Computed values

According to r²SCAN, InP in F-43m (under uniaxial tension along [110], all other stress components relaxed) has a shortest In–P bond length at peak stress among bonds present in the unstrained crystal of 2.54 Å and a longest In-P distance at maximum stress among pairs that are neighbours in the undeformed lattice of 2.79 Å.